According to optPBE-vdW, V₂Fe₃Al (No. 123) has a N(E) within ~0.4 eV of EF of 0.904 states/eV per atom, an electron spin polarization in an energy window around EF of 32.56 % and a highest spin magnetic moment among all atomic sites of 0.973 μ_B.
At the DFT (LDA) level, Zr3Ti2NbN6 (P3m1) shows a N(E) within ~0.4 eV of EF of 0.392 states/eV per atom.
At the DFT-HSE06 level, ZrNbTiN₃ (No. 182) shows a N(E) within ~0.4 eV of EF of 0.415 states/eV per atom.
According to r²SCAN+D3(BJ)-ATM, Nb₃WO₆ (No. 146) has a N(E) within ~0.4 eV of EF of 0.609 states/eV per atom.
According to OFR2, CrWSb4 (I422) has a N(E) within ~0.4 eV of EF of 0.631 states/eV per atom, an electron spin polarization in an energy window around EF of -0.29 %, a highest spin magnetic moment among all atomic sites of 2.842 μ_B and a mixing energy relative to CrSb₂ and WSb₂ in the I4/mcm structure of -17.11 meV per atom.
At the revTPSS level, yttrium dialuminide (No. 194) (remark: doubtful: the average over energy may be far from the value at the Fermi level itself, and can even change the other way) shows a N(E) within ~0.4 eV of EF of 0.568 states/eV per atom.
According to DFT-PBEsol, TiV₃O₆ (No. 146) has a N(E) within ~0.4 eV of EF of 0.585 states/eV per atom, an electron spin polarization in an energy window around EF of 35.90 % and a highest spin magnetic moment among all atomic sites of 1.167 μ_B.
At the DFT-PBEsol level, PbSi₇C₂Ge₆ (No. 44) shows a N(E) within ~0.4 eV of EF of 0.243 states/eV per atom, a G_VRH of 32.53 GPa, a Young's modulus (Voigt–Reuss–Hill average) of 84.80 GPa, a Poisson's ratio (Hill) of 0.303, a longitudinal sound speed in the polycrystalline material of 4.880 km s⁻¹ and a transverse elastic wave velocity in the polycrystal of 2.593 km s⁻¹.
At the DFT-PBEsol level, Ca₃Hf₃Sb₂P₄ (No. 2) shows a N(E) within ~0.4 eV of EF of 0.232 states/eV per atom.
At the r²SCAN+D3(BJ) level, Ir2Rh2Cu (Cm) shows a N(E) within ~0.4 eV of EF of 0.990 states/eV per atom.
At the BEEF-vdW level, RhCo₄ (No. 87) shows a N(E) within ~0.4 eV of EF of 1.200 states/eV per atom, an electron spin polarization in an energy window around EF of -65.37 % and a highest spin magnetic moment among all atomic sites of 1.788 μ_B.
According to SOGGA, strontium monogermanide (No. 11) has a N(E) within ~0.4 eV of EF of 0.432 states/eV per atom.
At the DFT-HSE06 level, Mg₆Hf₂ZrIn₃ (No. 12) (at 6 GPa) shows a N(E) within ~0.4 eV of EF of 0.337 states/eV per atom.
According to rVV10, ordered As₀.₅P₀.₅Bi₂ (No. 8) has a N(E) within ~0.4 eV of EF of 0.195 states/eV per atom.
At the WC level, ScAgGa (Imm2) shows a N(E) within ~0.4 eV of EF of 0.586 states/eV per atom.
According to DFT-r2SCAN, BaSr₂InO (No. 123) has a N(E) within ~0.4 eV of EF of 0.641 states/eV per atom.